First-principles data

amorphous InGaZnO4 quenched at 270 K/ps, Zn atom (bonded to 4 O at 1.90 to 2.19 Å), quenched structure 5, no defects | LAK on r²SCAN geometries (remark: such values missed their lab check; a learned potential made the glass) | C_Q (e²qQ/h) of ⁶⁷Zn: -32.1 MHz
non-crystalline In–Ga–Zn oxide with [In]:[Ga]:[Zn] = 2:1:1, Zn atom (bonded to 4 O; 3.43 Å from the defect) at an O vacancy (charge +2; the missing O was bonded to 3 In and 1 Zn; nearest metals In at 2.2 Å, In at 2.6 Å, Zn at 2.7 Å, In at 2.7 Å and In at 3.3 Å) | HSE06 on r²SCAN geometries (remark: such values missed their lab check; a learned potential made the glass; includes a lasting rearrangement of the glass) | C_Q (e²qQ/h) of ⁶⁷Zn: 10.8 MHz
non-crystalline In–Ga–Zn oxide with [In]:[Ga]:[Zn] = 1:1:4, Zn atom (bonded to 4 O; 3.42 Å from the defect) at an O vacancy holding one H (charge +1; as H on metal; the missing O was bonded to 1 Ga and 2 Zn; nearest metals Ga at 1.7 Å, Zn at 1.9 Å, Zn at 2.9 Å, Ga at 3.4 Å and Zn at 3.4 Å) | HSE06 on r²SCAN geometries (remark: such values missed their lab check; a learned potential made the glass) | C_Q (e²qQ/h) of ⁶⁷Zn: -18.9 MHz
amorphous Ga-Zn mixed oxide with a molar Ga-to-Zn ratio of 1:5, Zn atom (bonded to 4 O; 2.89 Å from the defect) at an O vacancy (charge +2; the missing O was bonded to 4 Zn; nearest metals Zn at 2.1 Å, Zn at 2.3 Å, Zn at 2.3 Å, Zn at 2.4 Å and Zn at 2.9 Å) | r²SCAN (remark: such values missed their lab check; a learned potential made the glass) | C_Q (e²qQ/h) of ⁶⁷Zn: -20.3 MHz | electric field gradient asymmetry parameter: 0.27
amorphous Ga-Zn mixed oxide with a molar Ga-to-Zn ratio of 5:1, Zn atom (bonded to 4 O; to 5 O without the defect; 3.15 Å from the defect) at interstitial H (charge -1; as H on metal; nearest metals Ga at 1.6 Å, Ga at 2.4 Å, Ga at 2.9 Å, Ga at 3.0 Å and Zn at 3.1 Å) | HSE06 on r²SCAN geometries (remark: such values missed their lab check; a learned potential made the glass; usually not the lowest form at this charge) | C_Q (e²qQ/h) of ⁶⁷Zn: 18.1 MHz
amorphous In-Ga-Zn oxide (In:Ga:Zn = 1:2:1), Zn atom (neighbours O at 1.94, 1.96 and 2.24 Å; H at 1.59 Å; nearest metal Ga at 2.91 Å; 1.59 Å from the defect) at interstitial H (charge -1; as H on metal; nearest metals Zn at 1.6 Å, Ga at 1.8 Å, In at 3.1 Å, Ga at 3.2 Å and Ga at 3.2 Å) | HSE06 on r²SCAN geometries (remark: such values missed their lab check; a learned potential made the glass; usually not the lowest form at this charge) | C_Q (e²qQ/h) of ⁶⁷Zn: 37.0 MHz | electric field gradient asymmetry parameter: 0.29
non-crystalline In–Ga–Zn oxide with [In]:[Ga]:[Zn] = 2:2:1, Zn atom (bonded to 4 O; 3.74 Å from the defect) at interstitial H (charge -1; as H on metal; nearest metals Zn at 1.6 Å, In at 1.9 Å, In at 3.0 Å, Zn at 3.3 Å and Zn at 3.3 Å) | LAK on r²SCAN geometries (remark: such values missed their lab check; a learned potential made the glass; usually not the lowest form at this charge; includes a lasting rearrangement of the glass; the sign means little, as η is near 1) | C_Q (e²qQ/h) of ⁶⁷Zn: -20.2 MHz
non-crystalline In–Ga–Zn oxide with [In]:[Ga]:[Zn] = 3:2:1, Zn atom (bonded to 4 O at 1.94 to 2.01 Å), quenched structure 2, no defects | HSE06 on r²SCAN geometries (remark: such values missed their lab check; a learned potential made the glass) | C_Q (e²qQ/h) of ⁶⁷Zn: -17.2 MHz
amorphous In-Ga-Zn oxide (In:Ga:Zn = 1:3:2), Zn atom (bonded to 4 O; 2.58 Å from the defect) at interstitial H (charge +1; as a hydroxyl; nearest metals Ga at 2.4 Å, Zn at 2.6 Å, In at 2.6 Å, Ga at 2.7 Å and Zn at 2.9 Å) | r²SCAN (remark: such values missed their lab check; a learned potential made the glass) | C_Q (e²qQ/h) of ⁶⁷Zn: -24.7 MHz | electric field gradient asymmetry parameter: 0.77
amorphous In-Zn mixed oxide with a molar In-to-Zn ratio of 1:3, Zn atom (bonded to 4 O at 1.93 to 1.98 Å) (the higher in coupling of 2 such), quenched structure 2, no defects | r²SCAN with semicore states (remark: such values missed their lab check; a learned potential made the glass) | C_Q (e²qQ/h) of ⁶⁷Zn: 8.8 MHz
amorphous In-Ga-Zn oxide (In:Ga:Zn = 1:3:6), Zn atom (bonded to 3 O; to 4 O without the defect; 1.87 Å from the defect) at an O vacancy (charge 0; the missing O was bonded to 1 Ga and 3 Zn; nearest metals Ga at 1.6 Å, Zn at 1.6 Å, Zn at 1.9 Å, Zn at 2.5 Å and Zn at 3.3 Å) | LAK on r²SCAN geometries (remark: such values missed their lab check; a learned potential made the glass) | C_Q (e²qQ/h) of ⁶⁷Zn: 20.1 MHz
non-crystalline In–Ga–Zn oxide with [In]:[Ga]:[Zn] = 5:1:3, Zn atom (bonded to 4 O at 1.90 to 2.47 Å), quenched structure 2, no defects | r²SCAN with semicore states (remark: such values missed their lab check; a learned potential made the glass) | C_Q (e²qQ/h) of ⁶⁷Zn: 42.1 MHz